DFT results

Formula  Case  Functional  Remark  Result
F interstitial in amorphous InGaZnO4 (cooling rate 270 K/ps)  site occupied as fluoride at defect charge -1, F sitting 2.09 and 2.35 Å from two In cations and 2.14 Å from one Zn, electron chemical potential at the CBM, ½F2 reference state  r2SCAN  a learned potential made the glass; not checked against measurements; one site in one model  formation energy (charge -1) -2.97 eV
acac adsorbed on Ru(10-11)  acac: acetylacetonate  rev-vdW-DF2  this method missed its lab check  formation energy (against CH4(g), H2O(g) and H2(g)) 2.97 eV
COOH adsorbed on Mo(110) precovered with 1.7 PhEt per nm²  1.75 nm² cell, PhEt: ethylbenzene  RPBE//rev-vdW-DF2  the same calculation in rev-vdW-DF2 missed its lab check on clean surfaces; the search may have missed a lower arrangement of the layer  formation energy (against H2O(g), CH4(g) and H2(g)) 1.59 eV
NH2NH on CH2CHCH2/Rh(111) at a precoverage of 3.0 CH2CHCH2/nm²  periodic surface cell of 1.01 square nanometres  rev-vdW-DF2  this method missed its lab check on clean surfaces  formation energy (against NH3(g) and H2(g)) 0.92 eV; change in adsorption energy from the clean surface (positive if weaker) 0.47 eV
substitutional fluorine impurity (F_O) in an amorphous oxide of In and Zn in the atomic ratio 1:2  O site originally coordinated by two Zn (1.95, 1.98 Å) and two In (2.17, 2.28 Å), Fermi level at the CBM, relative to ½F2 and ½O2  HSE06 (relaxed in HSE06)  a learned potential made the glass; not checked against measurements; one site in one model  formation energy (charge +1) -1.65 eV; formation energy (charge -1) 0.77 eV
cyclo[CCH(O)CHCHCHCH](ads) on Ir(211)  -  RPBE//rev-vdW-DF2  the same calculation in rev-vdW-DF2 missed its lab check  formation energy (against H2O(g), CH4(g) and H2(g)) 8.53 eV
atomic H adsorbed on Ni-terminated δ-Ni2Si(100) (axes b < a < c)  -  rev-vdW-DF2  this method missed its lab check  formation energy (against H2(g)) -0.27 eV
Ru(CH3C(O)CC(CH3)O)(acac)(CO)2 adsorbed on Al-terminated RuAl(100)  acac: acetylacetonate  r²SCAN+rVV10//rev-vdW-DF2  the same calculation in rev-vdW-DF2 missed its lab check; a bond is so stretched that an adsorbate may be little more than its pieces  formation energy (against Ru(s), CH4(g), H2O(g) and H2(g)) 11.63 eV
SiI adsorbed at the Ru/Si-terminated (110) face of CsCl-type RuSi  -  RPBE//rev-vdW-DF2  the same calculation in rev-vdW-DF2 missed its lab check  formation energy (against SiH4(g), HI(g) and H2(g)) -1.09 eV